{"formula": "NbW2Mo", "sg": "Immm", "xc": "DFT-r2SCAN", "states at Fermi level with spin-orbit coupling [per eV per atom]": 0.39}
{"formula": "CaCuBi", "sg": "P63/mmc", "xc": "r²SCAN+rVV10", "states at the Fermi level [per eV per atom]": 0.031}
{"formula": "KCeCu2P2", "sg": "P-3m1", "xc": "DFT-r2SCAN", "colour CIELAB (L*)": 67, "colour CIELAB (a*)": 2, "colour CIELAB (b*)": 4, "colour CIELAB (C*)": 4}
{"formula": "BiZr2Sc2As", "sg": "I4mm, #107", "xc": "DFT-r2SCAN", "interband ε2 (3 eV)": 11, "interband ε2 (5 eV)": 11}
{"formula": "ZnAlAsS", "sg": "R3m", "xc": "DFT-r2SCAN", "gap slope with pressure [meV/GPa]": 42.1, "theoretical gap slope with log volume [eV]": -3.14, "theoretical least direct gap slope with log volume [eV]": -3.14, "hydrostatic bulk modulus [GPa]": 74.5}
{"formula": "In4Pt4Ba", "sg": "P4_2/nmc, #137", "xc": "DFT-r2SCAN", "resistivity times mean free path along worst axis [×10⁻¹⁶ Ω m²]": 21.6}
{"formula": "Zn8Cu4Zr", "sg": "I4/mmm, #139", "xc": "DFT-r2SCAN", "interband ε2 (0.5 eV)": 151, "interband ε2 (0.75 eV)": 73, "interband ε2 (1 eV)": 41, "interband ε2 (1.25 eV)": 34, "interband ε2 (1.5 eV)": 25, "interband ε2 (2 eV)": 14}
{"formula": "Al5Cu4Ni", "sg": "C2/m, #12", "xc": "DFT-r2SCAN", "field gradient Vzz (Ni) [×10²¹ V/m²]": -2.32, "field gradient's asymmetry (Ni)": 0.48, "quadrupole coupling size (Ni) [MHz]": 9.10, "highest NQR line (Ni) [MHz]": 4.72}
{"formula": "Hf4NiPt", "sg": "I422", "xc": "DFT-r2SCAN", "width of hyperbolic range [eV]": 0.00, "mean interband ε2 from 800 to 2500 nm": 63}
{"formula": "WLi5Br8", "sg": "Cmmm, #65", "xc": "r²SCAN+U", "nearest neighbours (W–Br) [Å]": 2.63, "nearest neighbours (Li–Br) [Å]": 2.65}
{"formula": "ZnIr3Ca2", "sg": "R-3m, #166", "xc": "DFT-r2SCAN", "field gradient Vzz (Ca) [×10²¹ V/m²]": -0.92, "field gradient's asymmetry (Ca)": 0.00, "quadrupole coupling size (Ca) [MHz]": 0.908, "highest NQR line (Ca) [MHz]": 0.195, "field gradient Vzz (Zn) [×10²¹ V/m²]": -8.14, "field gradient's asymmetry (Zn)": 0.00}
{"formula": "KLiSeO3·2H2O", "sg": "P1, #1", "xc": "DFT-r2SCAN", "mean Bader basin volume (K) [Å³]": 21.4, "mean Bader basin volume (Li) [Å³]": 3.0, "mean Bader basin volume (H) [Å³]": 1.7, "mean Bader basin volume (Se) [Å³]": 18.2, "mean Bader basin volume (O) [Å³]": 18.6}